Calculated properties

Compound & Space group & Functional & Result \\
\hline
BiNi2InO6 & R3 & r2SCAN+U & density-of-states mass of conduction electrons 0.26 m_0; effective conduction band density of states (300 K) 3.3e+18 cm^-3; energy of the next same-spin conduction band above the lowest conduction band 3.57 eV; energy of the opposite-spin conduction band minimum above the CBM 0.02 eV; hole effective mass mp* 5.0 m_0; valence band DOS mass 11 m_0 \\
MgNiSi2O6 & C2/c & r2SCAN+U & effective mass of electrons 13.00 m_0 \\
RuRh5Al6 & Immm & r²SCAN & EFG tensor eigenvalue Vzz for Ru -1.49 ×10²¹ V/m²; EFG asymmetry parameter η at the Ru site 0.46; magnitude of the Ru quadrupole coupling constant 16.6 MHz; highest ν_NQR(Ru) 4.79 MHz \\
blödite-type Na2Cd(SO4)2·4H2O & - & r²SCAN & conduction-band effective mass at 11° from the c axis 0.56 m_0; electron effective mass along the b axis 0.58 m_0; mn* at 11° to the bc-plane normal 0.61 m_0 \\